First-principles data

With DFT (PBEsol), we obtain for a single O adatom on Au(100) (remark: the same calculation in r2SCAN+rVV10 missed its lab check on barriers) a minimum activation energy for surface diffusion by hopping of 0.052 eV.
With r2SCAN+rVV10, we obtain for an isolated Nb atom adsorbed on the basal plane of single-layer 1T-HfS₂ (remark: this method missed its lab check on barriers; may depend on the cell and k-mesh) a minimum activation energy for surface diffusion by hopping of 1.299 eV.
Calculations on a single Hf atom adsorbed on the bare (001) surface of W₂N in the tetragonal β-Mo₂N structure with RPBE (remark: the same calculation in r2SCAN+rVV10 missed its lab check on barriers; the adatom is metastable, as it's lower once it enters or rearranges the surface; it may sink or react before it hops; the surface is metastable, as it has a lower form) yield a minimum activation energy for surface diffusion by hopping of 1.008 eV.
Calculations on an isolated V atom adsorbed on the basal plane of single-layer 1T-ZrS₂ with r2SCAN+rVV10 (remark: this method missed its lab check on barriers; may depend on the cell and k-mesh) yield a minimum activation energy for surface diffusion by hopping of 0.838 eV.
Calculations on an isolated Co adatom on Pt(111) under 1.5% biaxial tensile strain with r2SCAN+rVV10 (remark: not checked against measurements; the slab's magnetism may be an artefact) yield a minimum activation energy for surface diffusion by hopping of 0.209 eV.
Calculations on a lone Sb ad-atom on Al(111) with r2SCAN+rVV10 (remark: this method missed its lab check on barriers) yield a minimum activation energy for surface diffusion by hopping of 0.214 eV.
With RPBE, we obtain for a lone O ad-atom on Ni(100) (remark: the same calculation in r2SCAN+rVV10 missed its lab check on barriers) a minimum activation energy for surface diffusion by hopping of 0.569 eV.
Calculations on a lone Si ad-atom on Pd(100) with DFT (PBEsol) (remark: the same calculation in r2SCAN+rVV10 missed its lab check on barriers) yield a minimum activation energy for surface diffusion by hopping of 1.739 eV and a surface exchange barrier of 0.583 eV.
Calculations on an isolated Mo adatom on 2 ML of pseudomorphic Cu on Ir(111) with RPBE (remark: not checked against measurements; the adatom is metastable, as it's lower once it enters or rearranges the surface; functionals disagree on its spin; the added element's arrangement is assumed) yield a minimum activation energy for surface diffusion by hopping of 0.005 eV.
With RPBE, we obtain for a single Co adatom on a pseudomorphic Ni bilayer on Co(0001) (remark: not checked against measurements; the added element's arrangement is assumed) a minimum activation energy for surface diffusion by hopping of 0.093 eV.
With r2SCAN+rVV10 in VASP, we obtain for an isolated In atom adsorbed on the basal plane of single-layer 1T-SnS₂ (remark: this method missed its lab check on barriers; may depend on the cell and k-mesh) a minimum activation energy for surface diffusion by hopping of 0.125 eV.
With r2SCAN+rVV10, we obtain for a single Mn adatom on W(110) under 3% of biaxial compression (remark: not checked against measurements) a minimum activation energy for surface diffusion by hopping of 0.335 eV.
With r2SCAN+rVV10, we obtain for a lone Pt ad-atom on Os(0001) (remark: this method missed its lab check on barriers) a minimum activation energy for surface diffusion by hopping of 0.376 eV.
Calculations on a lone Co ad-atom on Re(0001) with DFT (PBEsol) (remark: the same calculation in r2SCAN+rVV10 missed its lab check on barriers) yield a minimum activation energy for surface diffusion by hopping of 0.346 eV.
Calculations on a single B adatom on monolayer h-BN with DFT (PBEsol) (remark: the same calculation in r2SCAN+rVV10 missed its lab check on barriers) yield a minimum activation energy for surface diffusion by hopping of 0.295 eV.
Calculations on a single Pd adatom on bare CoSi2(111), ending in a Si-Co-Si trilayer with RPBE (remark: the same calculation in r2SCAN+rVV10 missed its lab check on barriers) yield a minimum activation energy for surface diffusion by hopping of 0.897 eV.
With r2SCAN+rVV10, we obtain for In/β-Mo₂N(001) (single adatom, clean surface) (remark: this method missed its lab check on barriers; the slab's magnetism may be an artefact) a minimum activation energy for surface diffusion by hopping of 0.580 eV.
Calculations on Ag adatom on clean anatase-TiO₂(101), single-adatom limit with r2SCAN+rVV10 (remark: this method missed its lab check on barriers; a lower route may have been missed) yield a minimum activation energy for surface diffusion by hopping of 0.784 eV.
With rev-vdW-DF2, we obtain for a single Ga adatom on one-layer WSe₂ (remark: the same calculation in r2SCAN+rVV10 missed its lab check on barriers) a minimum activation energy for surface diffusion by hopping of 0.129 eV.
Calculations on a single Mo adatom on Cu(100) with W in a quarter of its top layer with DFT (PBEsol) (remark: not checked against measurements; a lower route may have been missed; a lower site may have been missed; the adatom is metastable, as it's lower once it enters or rearranges the surface; it may sink or react before it hops; the adatom is partly embedded, or the surface buckles under it; probably depends on the cell's size; the added element's arrangement is assumed) yield a minimum activation energy for surface diffusion by hopping of 0.692 eV.
Calculations on a single Pb adatom on Ru(10-10) with RPBE (remark: the same calculation in r2SCAN+rVV10 missed its lab check on barriers; the program warned about an electronic state; the slab's magnetism may be an artefact) yield a minimum activation energy for surface diffusion by hopping of 0.172 eV and an adatom migration barrier for hopping in the second most favourable direction of 0.841 eV.
Calculations on Os/α-Al₂O₃(0001) (single adatom, clean surface) with DFT (PBEsol) (remark: the same calculation in r2SCAN+rVV10 missed its lab check on barriers) yield a minimum activation energy for surface diffusion by hopping of 0.509 eV.
With DFT (PBEsol), we obtain for an isolated Pd adatom on the bare InAs(110) surface (remark: the same calculation in r2SCAN+rVV10 missed its lab check on barriers; the adatom is metastable, as it's lower once it enters or rearranges the surface; it may sink or react before it hops; it lies within the top layers, so is no ordinary adatom) a minimum activation energy for surface diffusion by hopping of 0.277 eV and an adatom migration barrier for hopping in the second most favourable direction of 1.237 eV.
Calculations on a Mo self-adatom on Mo(110) with 25 at.% Bi in the outermost layer with r2SCAN+rVV10 (remark: not checked against measurements; the adatom is metastable, as it's lower once it enters or rearranges the surface; it may sink or react before it hops; the adatom is partly embedded, or the surface buckles under it; the added element's arrangement is assumed) yield a minimum activation energy for surface diffusion by hopping of 1.307 eV.
With DFT (PBEsol), we obtain for an isolated C atom adsorbed on the basal plane of single-layer 1T-PtSe₂ (remark: the same calculation in r2SCAN+rVV10 missed its lab check on barriers; the adatom is metastable, as it's lower once it enters or rearranges the surface; it may sink or react before it hops) a minimum activation energy for surface diffusion by hopping of 1.708 eV.
Calculations on an isolated Pd adatom on the bare TiC(100) surface with r2SCAN+rVV10 (remark: this method missed its lab check on barriers) yield a minimum activation energy for surface diffusion by hopping of 0.253 eV.
With DFT (PBEsol), we obtain for Mn/Ta(110) (single adatom, 3% biaxial compression) (remark: not checked against measurements) a minimum activation energy for surface diffusion by hopping of 0.337 eV.
With r2SCAN+rVV10, we obtain for a single V adatom on Rh(100) (remark: this method missed its lab check on barriers; the program warned about an electronic state) a minimum activation energy for surface diffusion by hopping of 0.892 eV and a surface exchange barrier of 0.870 eV.
Calculations on an isolated Fe adatom on the bare RuAl(110) surface with rev-vdW-DF2 (remark: the same calculation in r2SCAN+rVV10 missed its lab check on barriers) yield a minimum activation energy for surface diffusion by hopping of 0.843 eV.
With r2SCAN+rVV10, we obtain for a lone Pd ad-atom on Hf(0001) (remark: this method missed its lab check on barriers; the slab's magnetism may be an artefact) a minimum activation energy for surface diffusion by hopping of 0.281 eV.
Calculations on a single Pt adatom on monolayer WS2 with DFT (PBEsol) (remark: the same calculation in r2SCAN+rVV10 missed its lab check on barriers) yield a minimum activation energy for surface diffusion by hopping of 0.718 eV.
Calculations on Al on C(111) diamond fully capped with H (one per top C atom), single-adatom limit with r2SCAN+rVV10 (remark: this method missed its lab check on barriers; a lower point lies beside this saddle) yield a minimum activation energy for surface diffusion by hopping of 0.003 eV.